Computed values

At the PET-OMAD-S (machine-learned potential) level, MgHf2Ir [No. 225] shows a mean atomic volume of 18.1 Å³/atom.